Computed values

Q: What does PBEsol give for NbLuSe$_{4}$ (C2/c, No. 15)?
A: The D(E) averaged from about 0.4 eV below to about 0.4 eV above E$_{F}$ is 0.191 states/eV per atom.

Q: What does HSE06 give for Fe6C3N2 (R-3m) (at 2 GPa)?
A: The D(E) averaged from about 0.4 eV below to about 0.4 eV above E$_{F}$ is 0.256 states/eV per atom.

Q: What does HSEsol give for Ir$_{9}$CrV$_{2}$ (P4/mmm, No. 123)?
A: The D(E) averaged from about 0.4 eV below to about 0.4 eV above E$_{F}$ is 0.469 states/eV per atom, the spin polarization ratio near the Fermi energy is 37.14 % and the maximum spin magnetic moment on a single atom is 2.878 μB.

Task: estimate the WC result for cubic ZrN.
Answer: D(E) averaged from about 0.4 eV below to about 0.4 eV above E$_{F}$ 0.317 states/eV per atom

Task: estimate the PBEsol result for Co$_{2}$USi$_{2}$ (Fmmm, No. 69) ((001)-plane biaxial strain: +2%).
Answer: D(E) averaged from about 0.4 eV below to about 0.4 eV above E$_{F}$ 1.500 states/eV per atom, spin polarization ratio near the Fermi energy 10.55 %, maximum spin magnetic moment on a single atom 1.325 μB, strain energy per atom 2.369 meV/atom and average in-plane stress (σ$_{xx}$ + σ$_{yy}$)/2 (tensile > 0) 1.629 GPa

Q: What does rev-vdW-DF2 give for NbSe2 (P63mc) (+0.5% uniaxial strain along [11-20])?
A: The D(E) averaged from about 0.4 eV below to about 0.4 eV above E$_{F}$ is 0.744 states/eV per atom, the strain energy per atom is 0.182 meV/atom and the uniaxial stress (tension positive) is 0.616 GPa.

Q: What does BLYP give for W$_{6}$Ti$_{7}$O$_{30}$ (P3, No. 143)?
A: The D(E) averaged from about 0.4 eV below to about 0.4 eV above E$_{F}$ is 0.252 states/eV per atom.

Q: What does LDA give for NbMoS$_{4}$ (Pmmn, No. 59) (at the lattice parameters of MoReS$_{4}$)?
A: The D(E) averaged from about 0.4 eV below to about 0.4 eV above E$_{F}$ is 0.546 states/eV per atom.

Q: What does r2SCAN give for AuCuTa$_{6}$ (P4/mmm, No. 123) (at the lattice parameters of Ta$_{6}$AgAu)?
A: The D(E) averaged from about 0.4 eV below to about 0.4 eV above E$_{F}$ is 0.871 states/eV per atom.

Q: What does optB86b-vdW give for Zr3Ni4Si3Ge (Imm2) (-1% biaxial strain in the (001) plane)?
A: The D(E) averaged from about 0.4 eV below to about 0.4 eV above E$_{F}$ is 0.408 states/eV per atom.

Q: What does HSE06+D3(BJ) give for C6H12AgN2O8 (P-1) (at 4 GPa) (remark: doubtful: the average over energy may be far from the value at the Fermi level itself, and can even change the other way)?
A: The D(E) averaged from about 0.4 eV below to about 0.4 eV above E$_{F}$ is 0.095 states/eV per atom.

Task: estimate the r2SCAN result for AuAgNa$_{2}$Te$_{2}$ (P$\bar{6}$m2, No. 187).
Answer: D(E) averaged from about 0.4 eV below to about 0.4 eV above E$_{F}$ 0.036 states/eV per atom